crystal	system	theory	remark	internuclear distance R(I-H) of the ruptured bond in the reaction product [Å]	MBO(I···H) for the cleaved bond in the product	newly formed Ir–I bond distance in the product [Å]	Mayer bond order of the new Ir-I bond in the product	newly formed Ir–H bond distance in the product [Å]	Mayer bond order of the new Ir-H bond in the product
gas-phase oxidative insertion of Ir(Me-amd)(CO)2 into HI to form IrH(Me-amd)I(CO)2	Me-amd: N,N'-dimethylacetamidinate	ωB97X-D3(BJ)	the path may end in a higher isomer of the product	4.31	0.12	2.73	0.61	1.59	0.78